DFT results

1. Ta3TeSeS4, sheet: rSCAN (remark: doubtful) E_vac − E_F 4.73 eV
2. Pu4As3P in Pm-3m: DFT-HSE06 magnetic moment per atom 2.49 μB per atom
3. ordered Hf0.5Zr0.5Fe2 in F-43m, under uniaxial strain of -1% in the [001] direction: PET-OMat-S (machine-learned potential) average volume per atom 14.2 Å³ per atom
4. In2Ir2La in I4/mmm: SevenNet-l3i5 (machine-learned potential) (remark: doubtful: it relaxed to a cell whose proportions differ from the given one's by over 8%) formation energy -0.27 eV/atom
5. Mg2Cd3S3Se2 in Imm2, -0.5% uniaxial strain along [001]: DFT-HSE06 calculated lowest direct bandgap 2.377 eV, energy difference ΔE with respect to the unstrained lattice -0.011 meV atom⁻¹, stress along the uniaxial loading direction (positive for tension) -0.143 GPa
6. Bi6GeTe10 in R-3m, (0001) plane strained biaxially by -2.4%: GFN1-xTB (tight binding) energy difference ΔE with respect to the unstrained lattice 5.268 meV atom⁻¹, avg. in-plane stress (+ = tension) -1.197 GPa
7. Co2MnZn3 in Cmmm: MACE-MPA-0 (machine-learned potential) formation energy -0.01 eV/atom
8. As4Ga6NP in Pm: MACE-MPA-0 (machine-learned potential) modulus of rigidity (Hill average) 33.87 GPa, aggregate Young's modulus Y (VRH) 87.51 GPa, VRH Poisson's ratio 0.292, Vickers hardness predicted by an empirical model 5.114 GPa, longitudinal sound velocity v_l (polycrystalline) 4.785 km s⁻¹, polycrystalline transverse sound velocity 2.593 km s⁻¹